We ran DFT-r2SCAN on N4Sc4Ti (I4/m, #87) and found that its bulk modulus B_0 is 177 GPa.

When Mg3O6Ru (R3, #146) is calculated with DFT-r2SCAN, the bulk modulus B_0 is 157 GPa.

We ran DFT-r2SCAN on BaCaTi2O6 (Amm2) and found that its bulk modulus B_0 is 101 GPa.

We ran DFT-r2SCAN on As2Au3Rb3 (R-3m, #166) and found that its bulk modulus B_0 is 22 GPa.

We ran r²SCAN+rVV10 on ordered TbTe0.25Se0.75 (P63/mmc, #194) and found that its bulk modulus B_0 is 85 GPa.

We ran DFT-r2SCAN on Ti6PtBi (Pm-3) and found that its bulk modulus B_0 is 136 GPa.

When Ca2N2Pb (P42/mbc, #135) is calculated with DFT-r2SCAN, the bulk modulus B_0 is 72 GPa.

We ran DFT-r2SCAN on AuRb3Sn4 (Pmmn, #59) and found that its bulk modulus B_0 is 16 GPa.

When La31Pb (Pm-3m, #221) is calculated with DFT-r2SCAN, the bulk modulus B_0 is 25 GPa.

We ran DFT-r2SCAN on LaNi4Pt (Cmmm, #65) and found that its bulk modulus B_0 is 158 GPa.

We ran r²SCAN+rVV10 on rock-salt MgS (Fm-3m, #225) and found that its bulk modulus B_0 is 82 GPa. In the lab, MgS (Fm-3m) shows a bulk modulus of 78.9 GPa.

When Sr3In3Al2 (Cmcm) is calculated with DFT-r2SCAN, the bulk modulus B_0 is 40 GPa.

When Ga15NiO48Si16 (P31m, #157) is calculated with DFT-r2SCAN, the bulk modulus B_0 is 154 GPa.

We ran DFT-r2SCAN on Ir2RbSb2 (I4/mmm, #139) and found that its bulk modulus B_0 is 46 GPa.

We ran DFT-PBEsol on CCeMo2Si2 (P4/mmm, #123) and found that its bulk modulus B_0 is 193 GPa.

We ran DFT-r2SCAN on CaFe3O5 (Cmcm) and found that its bulk modulus B_0 is 180 GPa.